At the GGA-PBE level, the LaIrSi3(100) surface (I4mm) (4.3 Å slab) shows a mean distance to the nearest neighbour of 2.543 Å, a distance between the film's outermost nuclei of 2.392 Å and a shortest distance between two atoms of 2.389 Å.
At the PBE+D3(BJ) level, a sheet of FeCoO4 (P2/m) (1 layer) shows a mean distance to the nearest neighbour of 1.883 Å, a height between the outermost atoms of 1.955 Å, a lattice constant a of 2.817 Å and a lattice constant b of 4.867 Å.
According to GGA-PBEsol, the CeTiS2(11-20) surface (R-3m) (3.7 Å slab) has a mean distance to the nearest neighbour of 2.440 Å, a distance between the film's outermost nuclei of 2.235 Å and a shortest distance between two atoms of 2.348 Å.
According to GGA-PBE, the (101) surface of NbNiSi (P42/mmc) (13.2 Å film) has a mean distance to the nearest neighbour of 2.369 Å, a distance between the film's outermost nuclei of 11.51 Å and a shortest distance between two atoms of 2.216 Å.
According to GGA-PBEsol, the perovskite lanthanum lutetium oxide(001) surface (11.6 Å slab) has a mean distance to the nearest neighbour of 2.202 Å, a distance between the film's outermost nuclei of 10.22 Å and a shortest distance between two atoms of 2.076 Å.
According to GGA-PBEsol, the ordered PbS0.5Se0.5(110) surface (P4/mmm) (9.0 Å slab) has a mean distance to the nearest neighbour of 2.909 Å, a distance between the film's outermost nuclei of 5.995 Å and a shortest distance between two atoms of 2.823 Å.
According to r2SCAN+D3(BJ), a two-dimensional crystal of CdI2-type hafnium diselenide (4-layer) has a mean distance to the nearest neighbour of 2.663 Å, a height between the outermost atoms of 21.74 Å and a mean spacing of the layers of 6.210 Å.
According to GGA-PBEsol, the Ta2WMo2(010) surface (Fmmm) (4.6 Å slab) has a mean distance to the nearest neighbour of 2.607 Å, a distance between the film's outermost nuclei of 2.313 Å and a shortest distance between two atoms of 2.520 Å.
At the r²SCAN level, the (100) surface of Hf2Al3 (Fdd2) (7.1 Å film) shows a mean distance to the nearest neighbour of 2.710 Å, a distance between the film's outermost nuclei of 6.093 Å and a shortest distance between two atoms of 2.587 Å.
At the GGA-PBE level, the (110) surface of half-Heusler ScAuSn (F-43m) (11.5 Å film) shows a mean distance to the nearest neighbour of 2.780 Å, a distance between the film's outermost nuclei of 9.767 Å and a shortest distance between two atoms of 2.687 Å.
At the GGA-PBEsol level, the (11-20) surface of SrBiSbO6 (P312) (10.9 Å film) shows a mean distance to the nearest neighbour of 2.041 Å, a distance between the film's outermost nuclei of 10.30 Å and a shortest distance between two atoms of 1.851 Å.
According to GGA-PBEsol, the (001) surface of MnFeGaAs (P21) (14.0 Å film) has a mean distance to the nearest neighbour of 2.372 Å, a distance between the film's outermost nuclei of 12.88 Å and a shortest distance between two atoms of 2.296 Å.
At the GGA-PBEsol level, the Te2GeO6(010) surface (P21/c) (13.8 Å slab) shows a mean distance to the nearest neighbour of 1.889 Å, a distance between the film's outermost nuclei of 12.73 Å and a shortest distance between two atoms of 1.800 Å.
At the GGA-PBEsol level, the Cd2Zn2S3Te(11-20) surface (P3m1) (4.0 Å slab) shows a mean distance to the nearest neighbour of 2.337 Å, a distance between the film's outermost nuclei of 3.262 Å and a shortest distance between two atoms of 2.240 Å.
According to GGA-PBEsol, a film with its surfaces parallel to the (110) planes of PdIn (~14 Å thick, outermost In replaced by Al) has a mean distance to the nearest neighbour of 2.705 Å, a height between the outermost atoms of 11.15 Å and a distance from a replaced site to the nearest atom of the rest of the film of 2.626 Å.
According to GGA-PBE, the In3Al2PAs4(010) surface (Cm) (4.2 Å slab) has a mean distance to the nearest neighbour of 2.458 Å, a distance between the film's outermost nuclei of 2.808 Å and a shortest distance between two atoms of 2.348 Å.
At the r²SCAN level, the NaO3Br(001) surface (P213) (13.3 Å slab) shows a mean distance to the nearest neighbour of 1.805 Å, a distance between the film's outermost nuclei of 12.70 Å and a shortest distance between two atoms of 1.647 Å.
At the r²SCAN level, the BeZn2S3(11-20) surface (P3m1) (7.3 Å slab) shows a mean distance to the nearest neighbour of 2.166 Å, a distance between the film's outermost nuclei of 6.074 Å and a shortest distance between two atoms of 2.023 Å.
According to GGA-PBE, the Sr2ZrTiO6(100) surface (I4/m) (8.5 Å slab) has a mean distance to the nearest neighbour of 2.062 Å, a distance between the film's outermost nuclei of 7.745 Å and a shortest distance between two atoms of 1.772 Å.
At the PBE+D3(BJ) level, a two-dimensional crystal of NbMoS3Se (Cm) (1L nanosheet) shows a mean distance to the nearest neighbour of 2.440 Å, a height between the outermost atoms of 3.279 Å, a lattice constant a of 3.276 Å and a lattice constant b of 5.674 Å.
According to GGA-PBEsol, a (111) film of NiAg3 (about 9 Å thick, with Pt for the outermost Ag) has a mean distance to the nearest neighbour of 2.660 Å, a height between the outermost atoms of 6.709 Å and a distance from a replaced site to the nearest atom of the rest of the film of 2.587 Å.
At the GGA-PBEsol level, the CoAl5(001) surface (P2/m) (6.5 Å slab) shows a mean distance to the nearest neighbour of 2.603 Å, a distance between the film's outermost nuclei of 4.623 Å and a shortest distance between two atoms of 2.531 Å.
According to rev-vdW-DF2, a sheet of SnGeSeTe (Pmc21) (1 layer) has a mean distance to the nearest neighbour of 2.720 Å, a height between the outermost atoms of 2.777 Å, a lattice constant a of 4.205 Å and a lattice constant b of 4.656 Å.
According to GGA-PBEsol, the (100) surface of CuGaO2 (Pna21) (13.3 Å film) has a mean distance to the nearest neighbour of 1.862 Å, a distance between the film's outermost nuclei of 11.52 Å and a shortest distance between two atoms of 1.801 Å.
According to GGA-PBEsol, the AgGaNBr(11-20) surface (R3m) (6.7 Å slab) has a mean distance to the nearest neighbour of 2.115 Å, a distance between the film's outermost nuclei of 6.831 Å and a shortest distance between two atoms of 1.834 Å.
According to GGA-PBEsol, the LiIr3(100) surface (Imm2) (6.7 Å slab) has a mean distance to the nearest neighbour of 2.541 Å, a distance between the film's outermost nuclei of 5.839 Å and a shortest distance between two atoms of 2.455 Å.
According to GGA-PBEsol, the NbPSe(001) surface (Immm) (18.6 Å slab) has a mean distance to the nearest neighbour of 2.506 Å, a distance between the film's outermost nuclei of 17.35 Å and a shortest distance between two atoms of 2.273 Å.
According to GGA-PBE, the Sc2Ta2GaAs(110) surface (F222) (9.1 Å slab) has a mean distance to the nearest neighbour of 2.744 Å, a distance between the film's outermost nuclei of 8.046 Å and a shortest distance between two atoms of 2.691 Å.
According to GGA-PBEsol, the (001) surface of orthorhombic PtSi (Pnma) (5.9 Å film) has a mean distance to the nearest neighbour of 2.403 Å, a distance between the film's outermost nuclei of 4.843 Å and a shortest distance between two atoms of 2.379 Å.
At the GGA-PBEsol level, the (100) surface of Ag2CeYSe4 (C2/m) (12.3 Å film) shows a mean distance to the nearest neighbour of 2.705 Å, a distance between the film's outermost nuclei of 10.46 Å and a shortest distance between two atoms of 2.530 Å.
At the PBE+D3(BJ) level, a sheet of Ga2SeS (Cm) (4 layers) shows a mean distance to the nearest neighbour of 2.393 Å, a height between the outermost atoms of 28.24 Å and a mean spacing of the layers of 7.796 Å.
At the r²SCAN level, the (0001) face of geikielite (magnesium titanate) (R-3) (9.2 Å slab) shows a mean distance to the nearest neighbour of 1.886 Å, a distance between the film's outermost nuclei of 7.389 Å and a shortest distance between two atoms of 1.836 Å.